Calculated properties

## excess Na atom dissolved in methylated organosilicate (SiCOH), one –CH3 per Si, q = 0, cell-to-cell mean
r2SCAN+rVV10 on r2SCAN geometries results
remark: not checked against measurements; the glass is a bond-switching model; charge or spin leaves the guest in some cells
barrier to diffuse 10 Å from its lowest-energy site: 0.56 eV

## SiGe:B (F-43m, N_B = 8.7×10²⁰ cm⁻³, 3.7% of Si sites), chemically ordered alloy, periodic neutral impurities, r2SCAN lattice of the undoped host, spin-orbit coupling neglected
DFT-r2SCAN results
remark: not checked against measurements
p/N_A: 1

## gas-phase dissociative electron attachment e⁻ + TaF5(PMe3) → TaF5⁻ + PMe3
ωB97M-V//ωB97X-D3(BJ) results
remark: not checked against measurements
0 K thermochemical threshold energy: 0.06 eV

## Cl⁺ fragment ion production via e⁻ + TiCl(OH) → Ti(OH) + Cl⁺ + 2e⁻ in the gas phase
B2GP-PLYP-D3(BJ)//ωB97X-D3(BJ) results
remark: not checked against measurements; a ground state's spin is unsure
0 K thermochemical threshold energy: 18.15 eV

## H-terminated Si(110) (one H per top-layer Si atom), C atom (in C5H9O2; bonded to 2 C and O) of reacted acetylacetone (enol) (turned into C5H9O2 (with H from the slab, on Si)), coverage 0.80 × 10¹⁴ cm⁻²
HSE06 ΔSCF on r2SCAN+rVV10 geometries results
remark: other products may be lower
C 1s core ionization energy (relative to the vacuum level of the surface with no adsorbate, calibrated using one experimental peak): 291.06 eV

## amorphous InGaZnO4 (cooled at 270 K/ps), Zn atom (neighbours O at 1.89, 1.97 and 1.99 Å; H at 1.66 Å; nearest metal Zn at 2.84 Å; 1.66 Å from the defect) at an O vacancy holding one H (charge +1; as H on metal; the missing O was bonded to 2 In and 2 Zn; nearest metals Zn at 1.8 Å, Zn at 1.8 Å, In at 2.6 Å, In at 2.7 Å and Ga at 2.8 Å)
HSE06 on r2SCAN geometries results
remark: such values missed their lab check; a learned potential made the glass
C_Q (e²qQ/h) of ⁶⁷Zn: 11.0 MHz
electric field gradient asymmetry parameter: 0.82

## gas-phase reaction Ti(OtBu)4 + H2S → Ti(OtBu)3(SH) + tBuOH
PBE0-D3(BJ) results
remark: not checked against measurements
enthalpy of reaction at 298 K: 30.7 kJ mol⁻¹
entropy change of the reaction at 298 K and 1 bar: 43 J/(mol K)

## OH-terminated m-HfO2(-111) (terminal OH: 2.3 nm⁻², bridging OH: 2.3 nm⁻²), surface O atom (bonded to 3 Hf; 1.3 Å below the surface's top heavy atom; one of 3 alike)
r2SCAN on r2SCAN+rVV10 geometries results
Bader charge on O in the ground state: -1.35 e
O Bader charge (core-hole state, incl. hole charge): -0.81 e

## Mo(cyclo[CCHCHCHCH])(CH2CHCH2)(CO)2 on Mo(110)
rev-vdW-DF2 results
remark: this method missed its lab check
formation energy w.r.t. Mo(s) + CH4(g) + H2O(g) + H2(g): 7.34 eV

## Si2H6 adsorbed on bare TiN(100), coverage 0.86 per nm², intact
r2SCAN+rVV10 results
remark: some Bader basins are ill defined
net Bader charge of the adsorbate: 0.08 e

## H_i in a-In-Zn-O (In:Zn = 1:3), charge +1, H bonded to an O whose neighbours are Zn at 2.04 Å, Zn at 2.07 Å, In at 2.31 Å, next O at 1.64 Å from the H
DFT-r2SCAN results
remark: a learned potential made the glass; this method's wavenumbers just missed their lab check
harmonic ν(O-H): 2940 cm-1
O-H bond length: 1.005 angstrom
Bader net charge on hydrogen: 0.61 e

## SiO2 on biaxially strained Si0.75Ge0.25(110) (in-plane lattice constant of Si), Si dangling bond (backed by three Si, a centre of the Pb family) near the interface, 0.9 Å into the Si0.75Ge0.25 from interface 1, total charge 0, reaction: Si• + H2 → Si-H + H
LC-ωPBE results
remark: one path at one site in one model; the released atom ends up bonded, not free; the reactants have a lower arrangement; the products have a lower arrangement; the same calculation in HSE06 missed its lab check
E_FS − E_IS: 0.09 eV

## bare Cu(111), bis(diethylamino)silane adsorbed, 1.48 nm² cell
optB88-vdW//r2SCAN+rVV10 results
remark: not checked against measurements
adsorption energy of the intact molecule, negative when bound: -1.20 eV

## gaseous GeCl(OH)3, name: chlorotrihydroxygermane
ωB97X-D3(BJ) results
interatomic distance d(Ge-Cl): 2.141 angstrom
center-to-ligand Ge-O separation: 1.748 angstrom
Cl–Ge–O valence angle: 110 deg
bond angle ∠(O–Ge–O): 109 deg

## cleavage of surface-bound SiO into adsorbed O and Si atoms on the Ni/Si-terminated (111) facet of NiSi
harmonic transition-state theory on r2SCAN+rVV10//rev-vdW-DF2 results
remark: the same calculation in rev-vdW-DF2 missed its lab check on barriers
log10(k_1/s⁻¹), forward step, T = 200 °C: -1.6
log10(k_1/s⁻¹), forward step, T = 300 °C: 1.1
log10(k_1/s⁻¹), forward step, T = 400 °C: 2.9
log10 of the backward rate constant in site⁻¹ s⁻¹ at 300 °C and unit coverages: -0.3
log10 of the probability of reaction per surface impingement from the gas at 300 °C: 0.0

## MoO(OH)Br2* + H* → MoOBr2* + H2O* on Si-terminated tetragonal MoSi2(112)
harmonic transition-state theory on rev-vdW-DF2 results
remark: this method missed its lab check on barriers; the surface itself rearranges; only an estimate, as no saddle converged; further bonds break past the saddle
base-10 logarithm of the per-site forward rate constant in s⁻¹ at 200 °C and unit coverages: 4.3
base-10 logarithm of the per-site forward rate constant in s⁻¹ at 300 °C and unit coverages: 5.9
base-10 logarithm of the per-site forward rate constant in s⁻¹ at 400 °C and unit coverages: 7.1
log10 of the backward rate constant in site⁻¹ s⁻¹ at 300 °C and unit coverages: 11.8